DFT results

Calculations on Y3Lu5O4 (C2) with HSEsol yield a DOS within ~0.4 eV of E_F of 0.394 states/eV per atom.

With DFT (PBEsol), we obtain for InGeGaSe3 (Fmm2, #42) a DOS within ~0.4 eV of E_F of 0.324 states/eV per atom and a highest Gamma-point phonon wavenumber of the calculated cell of 176.0 cm-1.